Simulation summary

r2SCAN predicts that Al$_3$CuNiPt (space group #156) (uniaxially strained by +1.2% along [1-100]) has a lattice constant a of 4.217 Å, a lattice constant c of 5.149 Å, a density of 8.426 g/cm³, a mean distance to the nearest neighbour of 2.515 Å, a shortest distance from Pt to its first shell of neighbours of 2.553 Å and a longest distance from Pt to its first shell of neighbours of 2.599 Å.

r2SCAN predicts that In2Al3P2Sb3 (space group R3m) (at 0.5 GPa) has a lattice constant a of 4.268 Å, a lattice constant c of 52.49 Å, a density of 4.439 g/cm³, a mean distance to the nearest neighbour of 2.564 Å, a shortest distance from Sb to its first shell of neighbours of 2.632 Å and a longest distance from Sb to its first shell of neighbours of 2.799 Å.

PBEsol gives Ag$_3$Al$_2$Au$_3$GaY$_3$ (space group #44) (uniaxially strained by +1.2% along [001]) a lattice constant a of 4.725 Å, a lattice constant b of 14.20 Å, a lattice constant c of 6.833 Å, a density of 9.452 g/cm³, a mean distance to the nearest neighbour of 2.851 Å and a shortest distance from Ag to its first shell of neighbours of 2.838 Å.

r2SCAN predicts that RhSnSr (space group #129) (uniaxially strained by +1% along [110]) has a lattice constant a of 4.566 Å, a lattice constant c of 7.468 Å, a density of 6.597 g/cm³, a mean distance to the nearest neighbour of 2.879 Å, a shortest distance from Sr to its first shell of neighbours of 3.270 Å and a longest distance from Sr to its first shell of neighbours of 3.378 Å.

r2SCAN predicts that Al3AsSb2 (space group P3m1) has a lattice constant a of 4.254 Å, a lattice constant c of 10.44 Å, a density of 4.054 g/cm³ and a mean distance to the nearest neighbour of 2.567 Å.

HSE06 predicts that hexagonal Na3Sb (space group P63/mmc) (at 2 GPa) has a lattice constant a of 5.189 Å, a lattice constant c of 9.198 Å, a density of 2.954 g/cm³, a mean distance to the nearest neighbour of 3.024 Å, a shortest distance from Sb to its first shell of neighbours of 2.996 Å and a longest distance from Sb to its first shell of neighbours of 3.362 Å. In experiments on Na3Sb (Na3As type, P63/mmc) at ambient pressure, a = 5.355, c = 9.496 Å and the density is 2.67 g/cm³.

HSE06 predicts that CdHg$_2$MgTe$_4$ (space group #82) has a lattice constant a of 6.533 Å, a lattice constant c of 13.10 Å, a density of 6.229 g/cm³ and a mean distance to the nearest neighbour of 2.816 Å.

r2SCAN gives TaRuPtCu (space group Pmmm) a lattice constant a of 3.582 Å, a lattice constant b of 3.863 Å, a lattice constant c of 4.152 Å, a density of 15.62 g/cm³ and a mean distance to the nearest neighbour of 2.634 Å.